Calculated properties

We ran r2SCAN+rVV10 on P63/mmc BaNiO3(10-10) on P3121 Te(10-10) and found that its ideal work of separation is 0.37 J m⁻², its closest atomic contact across the interface is 2.48 Å and its interfacial dipole energy is -0.97 eV.
We ran HSE06 hybrid DFT on a film of tetragonal CuGaTe2(103) on chalcopyrite CuAlTe2(103), coincidence cell 2 (remark: not checked against measurements) and found that its VBM of CuGaTe2 relative to CuAlTe2 is 0.23 eV and its CBM of CuGaTe2 relative to CuAlTe2 is -0.67 eV.